An O atom (bonded to 1 In, 1 Ga and 2 Zn; 3.44 Å from the defect) at an O vacancy holding two H (charge +2; as one H on metal and a hydroxyl; the missing O was bonded to 4 In; nearest metals In at 2.3 Å, In at 2.3 Å, In at 2.3 Å, In at 2.6 Å and Ga at 3.6 Å) in low-density a-InGaZnO4 (ρ = 5.53 g/cm³) was studied in DFT (r2SCAN) (remark: not checked against measurements; a learned potential made the glass; without the cell's charged background, about 0.2 eV higher per unit of positive charge; with the core hole its sign may differ), where its initial-state O 1s binding-energy shift (relative to its element's mean in the defect-free film) equals 0.35 eV and its initial-state O 1s binding-energy shift (relative to the same atom without the defect) equals 0.20 eV.

Within DFT (r2SCAN), an O atom (bonded to 1 In and 2 Ga; to 2 In and 2 Ga without the defect; 2.22 Å from the defect) at interstitial H (charge -1; as a hydroxyl; nearest metals Ga at 2.4 Å, In at 2.6 Å, In at 2.7 Å, Ga at 2.8 Å and Ga at 2.9 Å) in amorphous indium-gallium oxide (1:1 In:Ga) (remark: not checked against measurements; a learned potential made the glass; the structure isn't a minimum in HSE06; metals trap two of the electrons, and in HSE06 such forms are almost never as stable as charge +1; includes a lasting rearrangement of the glass; without the cell's charged background, about 0.2 eV higher per unit of positive charge; with the core hole its sign may differ) is found to have an initial-state O 1s binding-energy shift (relative to its element's mean in the defect-free film) of -0.41 eV and an initial-state O 1s binding-energy shift (relative to the same atom without the defect) of -0.32 eV.

An O atom (bonded to 2 In and 1 Ga; 3.73 Å from the defect) at an O vacancy (charge 0; the missing O was bonded to 4 In; nearest metals In at 1.7 Å, In at 2.3 Å, In at 2.6 Å, In at 2.7 Å and Ga at 3.4 Å) in amorphous InGaZnO_x (In/Ga/Zn molar ratio 10/1/1) was studied in DFT (r2SCAN) (remark: not checked against measurements; a learned potential made the glass; it may ionize in a larger cell; with the core hole its sign may differ), where its initial-state O 1s binding-energy shift (relative to its element's mean in the defect-free film) equals -0.02 eV and its initial-state O 1s binding-energy shift (relative to the same atom without the defect) equals 0.00 eV.